DFT results

PET-OMat-S (machine-learned potential) gives RuCo3Eu2Si4 in C222 (+1% uniaxial strain along [010]) a cell volume per atom of 16.2 Å3/atom.
HSE06 gives Ti2VSi2C5 in P3m1 (-1.5% biaxial strain in the (11-20) plane) (remark: doubtful) an energy difference ΔE with respect to the unstrained lattice of 5.555 meV/atom and an average in-plane stress (tensile positive) of -5.225 GPa.
HSE06+D3 predicts that As2SSe2 in R-3m (+1.2% uniaxial strain along [11-20]) has a theoretical smallest direct gap of 0.909 eV, an energy difference ΔE with respect to the unstrained lattice of 1.087 meV/atom and a uniaxial stress (tension positive) of 1.365 GPa.
r2SCAN+rVV10 predicts that MnHgCl6 in C2/m has a cell volume per atom of 23.7 Å3/atom.
SevenNet-l3i5 (machine-learned potential) gives Ni5Co6Nb in Cmmm a cell volume per atom of 11.4 Å3/atom.
PBEsol gives ScYLa2O6 in P21/c (+0.8% biaxial strain in the (001) plane) a cell volume per atom of 14.1 Å3/atom.
PBEsol gives NiCo5Mo2 in Amm2 a total magnetic moment per atom of 0.11 μB/atom.
PBEsol predicts that Pb3CdZr5 in P63/mcm (+0.5% biaxial strain in the (0001) plane) has a density of states within about 0.4 eV of the Fermi energy of 0.758 states/eV per atom, an energy difference ΔE with respect to the unstrained lattice of 0.637 meV/atom and an average in-plane stress (tensile positive) of 1.261 GPa.
PET-OMat-S (machine-learned potential) gives Na2CsP in R-3m a GH of 8.16 GPa, an E_Hill of 20.18 GPa, a C11 of 43.64 GPa, a C12 of 11.94 GPa, a C13 of 0.68 GPa and a C33 of 17.26 GPa.
GLLB-SC predicts that NbBiCa2O6 in C2/m (-3% uniaxial strain along [010]) (remark: doubtful) has an electron effective mass of 0.69 mₑ.
HSE06 gives Pd2TeSeO6 in Cm (+2% uniaxial strain along [010], other dimensions held) a theoretical smallest direct gap of 2.723 eV and a hole effective mass (harmonic mean over directions) of 2.190 mₑ.
rev-vdW-DF2 gives cubic TaRbO3 (on the lattice of KTaO3) a theoretical smallest direct gap of 2.660 eV.
PBEsol+DMFT predicts that Co2V in Immm (on the lattice of VPt2) has a theoretical bandgap of 0.00 eV.
r2SCAN predicts that InB5P3Sb3 in P3m1 has a density of states within about 0.4 eV of the Fermi energy of 0.137 states/eV per atom.
MS-PBEl gives MnCrO2F2 in Cmmm a density of states within about 0.2 eV of the Fermi energy of 0.066 states/eV per atom, a spin polarization around the Fermi energy of 100 % and a maximum spin magnetic moment on a single atom of 3.778 μB.
PBEsol predicts that Pd15Nb2HfSi3 in Cmmm (-1.6% uniaxial strain along [010]) has a theoretical bandgap of 0.00 eV.
PBEsol gives Ni4Y2MgSi3 in P-4m2 (+1.5% biaxial strain in the (110) plane) a cell volume per atom of 15.4 Å3/atom.
HSE06 predicts that ordered PbS0.25Se0.5Te0.25 in P2/m has a cell volume per atom of 30.0 Å3/atom.
N12 predicts that MnPt7 in I4/mmm (+0.5% uniaxial strain along [110]) has a total magnetic moment per atom of 0.59 μB/atom.
MACE-MPA-0 (machine-learned potential) gives C3H9Br2IO in C2/c a GH of 2.51 GPa, an E_Hill of 6.95 GPa, a Poisson's ratio νH in the Hill approximation of 0.385, a polycrystalline longitudinal elastic wave velocity vl of 2.477 km/s, a transverse sound velocity vt of the polycrystalline aggregate of 1.070 km/s and a Debye temperature ΘD from the average sound velocity of 141.4 K.
PBEsol gives Au3Cu3Ag in I4mm a formation energy per atom of -0.01 eV/atom.
HSE06 predicts that Na2SrS2 in P-3m1 has a theoretical smallest direct gap of 3.909 eV.
LDA predicts that PdF2-type CoF2 (spins parallel) has a total magnetic moment per atom of 1.00 μB/atom.
r2SCAN gives P4N6O in Pnnm a cell volume per atom of 13.0 Å3/atom.
rSCAN predicts that SnCu2Cs2Te4 in C222 (remark: doubtful: the gap is so narrow that the bands may be inverted) has an electron effective mass of 0.20 mₑ.
r2SCAN gives Al2MoTi3 in Cmmm (+1.5% biaxial strain in the (100) plane) a cell volume per atom of 16.3 Å3/atom.
PBEsol predicts that HfCaO3 in P63/mmc has a hole effective mass (harmonic mean over directions) of 1.580 mₑ.
PBEsol gives Pd4MnTi3 in P4/mmm (-1.6% biaxial strain in the (001) plane) a density of states within about 0.2 eV of the Fermi energy of 0.629 states/eV per atom, an energy difference ΔE with respect to the unstrained lattice of 3.444 meV/atom and an average in-plane stress (tensile positive) of -2.309 GPa.
r2SCAN+D3(BJ) predicts that SbP5 in Cm (-4.5% biaxial strain in the (001) plane) has a maximum first-shell bond length around antimony of 2.850 Å and an out-of-plane strain ε⊥ for the (001) orientation of 2.258 %.
r2SCAN predicts that AlGa2As3 in I-4m2 (+1.2% biaxial strain in the (001) plane) has an out-of-plane strain ε⊥ for the (001) orientation of -1.089 %.
r2SCAN gives In2Al5As6Bi in R3m a ρ of 4.760 g/cc, a ⟨dNN⟩ of 2.511 Å, a unit cell dimension a of 4.141 Å, a cell length c of 72.08 Å and a ⟨dNN⟩ (Bi site, 4-fold coordination) of 2.769 Å.
PBEsol+DMFT predicts that VBaAs2O8 in C2/m (+1% biaxial strain in the (001) plane, other dimensions held) has a largest long-lived d-shell local moment in the paramagnetic state of 0.987 μB and a maximum equal-time d-shell moment of 1.521 μB.